DFT results

ScZr3 (Pmm2, orthorhombic), on the lattice of YZr3 / LDA (VWN) (remark: doubtful: the average over energy may be far from the value at the Fermi level itself, and can even change the other way) / D(E) averaged from about 0.2 eV below to about 0.2 eV above EF 1.048 states/eV per atom / avg. Fermi velocity vF 2.322 10⁵ m/s